Simulation summary

Cu7Al [Fm-3m], (110) surface, ending in Cu3Al over 4 Cu
functional: r²SCAN
WF: 4.25 eV

RbYbS2 [R-3m], (10-11) surface, ending in half a plane of Rb over S
functional: r2SCAN+rVV10
WF: 4.09 eV